InGaZnO₄ with an amorphous structure, reaction Ga-O + H2O → Ga-OH + H-O of one molecule with one Ga-O bond, lowest found in a search over such bonds by r2SCAN+rVV10 (remark: barely checked against measurements; a learned potential made the glass; probably about 0.2 eV too low, to judge by coupled cluster on molecules; the search is unsure in glasses with a metal; the molecule may have easier ways to react; a higher saddle may lie on the way) -> barrier height ΔE‡ relative to the infinitely separated molecule and glass -0.34 eV
Rh(CH₂CHCH₂)(CO)₂ on H/Rh(211) at an H precoverage of 11.2 atoms/nm², 1.07 nm² cell by r2SCAN+rVV10//rev-vdW-DF2 (remark: the same calculation in rev-vdW-DF2 missed its lab check on clean surfaces; the slab's lower magnetic state isn't used; it binds differently on the clean surface) -> ΔE_ads relative to the clean surface (positive = weaker adsorption) 0.95 eV
diamond cubic Si (Fd3̄m), In–In defect pair (In_Si–In_Si), in its lowest form at each charge by r²SCAN -> lowest principal elastic dipole moment at charge -1 and E_F = E_v (positive sign: defect expands the lattice) 7.3 eV, middle of the three eigenvalues of the elastic dipole P, charge state q = -1, Fermi level pinned at the VBM, P > 0 for expansion 16.6 eV, largest eigenvalue of the defect force-dipole tensor at charge -1, with the Fermi level at the valence band edge (positive when the defect expands the lattice) 16.6 eV
clean InAs(110) surface, etch step HCl(g) → Cl (on 1 In) + H (on 1 As) (HCl splitting its H-Cl bond, starting over In and As), 1.57 nm² cell by r2SCAN+rVV10 -> change in zero-point energy from the adsorbed reactant to the transition state -0.04 eV, zero-point correction to the barrier measured from the separated reactants -0.03 eV, zero-point energy term in the adsorption energy of the pre-reaction complex 0.01 eV, ZPE correction to ΔE_rxn (product relative to separated reactants) 0.04 eV